Calculated properties

We ran DFT (PBEsol) on Ni3Fe intermetallic in I4/mmm and found that its average DOS within approximately ±0.2 eV of the Fermi level is 1.021 states/eV per atom, its average Fermi velocity is 2.395 10⁵ m/s, its spin polarisation in the vicinity of the Fermi level is -68.37 % and its largest single-site spin moment (m_max) is 2.777 Bohr magnetons. Experiment gives Fe0.25Ni0.75 (Pm-3m) an ordered moment of 3.1 μB (single crystal, for Fe, 300 K, atomically ordered, neutron scattering).
When the (110) facet of Hf2RuNi intermetallic in Fm-3m (11.4 Å thick film) is calculated with DFT (PBE) (remark: doubtful), the average DOS within approximately ±0.2 eV of the Fermi level is 0.739 states/eV per atom.
When the (100) facet of FeCo2Ni intermetallic in I-4m2 (3.5 Å thick film) is calculated with DFT (PBEsol), the average DOS within approximately ±0.2 eV of the Fermi level is 1.315 states/eV per atom, the spin polarisation in the vicinity of the Fermi level is -68.19 % and the largest single-site spin moment (m_max) is 2.915 Bohr magnetons.
When a (100)-oriented ZrCs2PAs surface in Immm (5.2 Å thick film) is calculated with DFT (PBE), the average DOS within approximately ±0.2 eV of the Fermi level is 0.924 states/eV per atom.
When a (010)-oriented TiGeSi surface in Fdd2 (10.8 Å thick film) is calculated with DFT (PBEsol), the average DOS within approximately ±0.2 eV of the Fermi level is 0.661 states/eV per atom.
We ran DFT (r2SCAN) on a (110) slab of NaBi intermetallic (film thickness ~14 Å, {100}-oriented with respect to the parent cubic axes, Cd in place of the outermost Na) (remark: doubtful) and found that its average DOS within approximately ±0.2 eV of the Fermi level is 0.428 states/eV per atom.
We ran revPBE on nickel disilicide in P-3m1 and found that its average DOS within approximately ±0.2 eV of the Fermi level is 0.289 states/eV per atom and its average Fermi velocity is 9.653 10⁵ m/s.
When rock-salt titanium nitride in Fm-3m is calculated with DFT (PBE), the average DOS within approximately ±0.2 eV of the Fermi level is 0.426 states/eV per atom and the average Fermi velocity is 6.995 10⁵ m/s.
When the (0001) surface of hcp Cu in P63/mmc (6.2 Å film) is calculated with DFT (r2SCAN) (remark: doubtful), the average DOS within approximately ±0.2 eV of the Fermi level is 0.337 states/eV per atom.
When the (100) facet of lanthanum nickel silicide (LaNiSi) in I4_1md (4.2 Å thick film) is calculated with DFT (PBE), the average DOS within approximately ±0.2 eV of the Fermi level is 0.936 states/eV per atom.
We ran DFT (r2SCAN) on a (11-20)-oriented GaSbP6 surface in R3m (10.9 Å thick film) and found that its average DOS within approximately ±0.2 eV of the Fermi level is 0.163 states/eV per atom.
We ran PW91 on a (001)-oriented VNb2CN2 surface in I4/mmm (6.7 Å thick film) and found that its average DOS within approximately ±0.2 eV of the Fermi level is 0.630 states/eV per atom.